Nb$_{6}$AlIn$_{2}$C$_{3}$ (niobium aluminum indium carbide) (Cm, No. 8) by DFT (LDA) (remark: doubtful: it includes the strain energy of another functional's geometry) => excess enthalpy over a mechanical mixture of R3m Nb$_{2}$InC and R3m Nb$_{2}$AlC 7.532 meV/atom